According to GGA-PBE, Na2Au2PbGe (Cm) has an a-axis length of 10.87 Å, a b-axis lattice constant of 4.629 Å and a unit-cell edge length c of 7.606 Å. According to rSCAN, ordered Hf0.5Zr0.5N (P-6m2) has a DOS near EF (about ±0.4 eV) of 0.259 states/eV per atom. According to GGA-PBE, Al3As2Sb(11-20) (P3m1) (t_film = 4.1 Å) has an IP of 5.43 eV. According to MACE-MPA-0+D3(BJ) (machine-learned potential), Li2HfO3 (C2/c) has a V/N of 9.8 Å^3/atom. At the r2SCAN+rVV10 level, a neutral vacancy on the antimony sublattice (next to 3 Se and 3 Te) in Sb2Se2Te (R3m) (35-atom cell, chemical potentials of the pure elements) (remark: doubtful: it includes the strain energy of another functional's geometry) shows a ΔEf of 1.85 eV. At the rVV10 level, Zr5GaSn3 (P6_3/mcm) shows a DOS near EF (about ±0.4 eV) of 0.608 states/eV per atom. At the PBE0@PBE level, SnGe2SiO8 (C2) shows a theoretical Eg of 5.39 eV. In the lab, Mg0.5Zn0.5O (alloy) shows a band gap of 4.5 eV (film). At the HSE03 level, ordered Mg0.5Zn0.5O(11-20) (P3m1) (t_film = 9.8 Å) (remark: doubtful: differences from other cells or methods may come from unequal k-meshes, smearings or other settings) shows a theoretical Eg of 3.50 eV. At the r²SCAN level, a neutral interstitial oxygen atom in Sr4PtAu3As4 (P6_3/mmc) (24-atom cell, chemical potentials of the pure elements) (remark: doubtful: it includes the strain energy of another functional's geometry) shows a ΔEf of -2.41 eV. According to GGA-PBE, a neutral S vacancy in shandite-type Ni3Sn2S2 (R-3m) (28-atom cell) has a DOS near EF (about ±0.4 eV) of 0.536 states/eV per atom. At the GGA-PBEsol level, MgCd2ZnTeSe3 (P1) shows an effective mass of electrons of 0.10 mₑ. At the HSE level, a (110) film of CuCl (about 9 Å thick) shows an IP of 6.41 eV.